DFT results

α-cristobalite SiO2(101) with 4.9 single silanols per nm², reaction O-Sn(tBu)(NMe2)2* + NH3 → O-Sn(tBu)(NH2)(NMe2)* + HNMe2 (co-reactant's ligand exchange; following O-H* + Sn(tBu)(NMe2)3 → O-Sn(tBu)(NMe2)2* + HNMe2; the grafted Sn is bonded to one O of the surface), 1.63 nm² cell
functional: r2SCAN+rVV10
remark: not checked against measurements
reactant E_ad (negative for exothermic adsorption): -0.67 eV
ΔE from infinitely separated reactants to infinitely separated products: -0.04 eV
relative energy of the adsorbed product state before desorption (separated reactants = 0): -0.46 eV
ΔE for desorption of the volatile product: 0.42 eV